Simulation summary

r2SCAN+rVV10 predicts that R3m BaTiO3 (11-20)/Fd-3m Gd2Ti2O7 (110) has a work of separation per unit area of 1.33 J m-2, a smallest cross-interface atomic separation of 1.81 Å and a dipole potential step across the interface of 0.31 eV.
r²SCAN predicts that Pd/GaN junction, Pd(001) on GaN(0001), with C_N at the interface (2D concentration of 0.71×10¹⁴ atoms per cm²) (remark: the reference site may not be converged; an idealized interface; this method failed its lab check on Si and Ge) has an impurity segregation energy (interface minus bulk GaN) of -0.88 eV.
a dielectric-dependent hybrid+SOC predicts that a β-(InxGa1−x)2O3 (x = 0.125)/β-AlxIn1−xGaO3 (x = 0.75) heterostructure on β-Ga2O3(−201) has a ΔEc (β-Al0.75In0.25GaO3 relative to β-In0.25Ga1.75O3) of 0.560 eV, a calculated energy gap of β-In0.25Ga1.75O3 of 4.871 eV and a calculated energy gap of β-Al0.75In0.25GaO3 of 5.527 eV.
HSE gives F-43m ZnTe (110)/I-42d ZnSnSb2 (110) (remark: not checked against measurements) a ΔEv (ZnTe relative to ZnSnSb2) of -0.80 eV and a ΔEc (ZnTe relative to ZnSnSb2) of 0.88 eV.
r2SCAN+rVV10 gives Pm-3n V3Sn (111)/R3m InSe (0001) (remark: this method failed a lab check: work of separation) a work of separation per unit area of 1.93 J m-2.
r2SCAN with hybrid band edges gives a-Hf0.6Al0.4O1.31N0.33 on a 4H-SiC substrate (remark: a learned potential made the glass) a hole injection barrier of 1.276 eV.
r2SCAN+rVV10 gives P-4m2 AlInAs2 (100) [zincblende (110)]/I-42d CuAlTe2 (110) (remark: not checked against measurements) a ΔEv (AlInAs2 relative to CuAlTe2) of -0.44 eV and a ΔEc (AlInAs2 relative to CuAlTe2) of -0.87 eV.
r2SCAN+rVV10 predicts that Fm-3m Co2FeGa (100)/Fd-3m MgIn2S4 (100) has a smallest cross-interface atomic separation of 2.15 Å and a dipole potential step across the interface of -1.74 eV.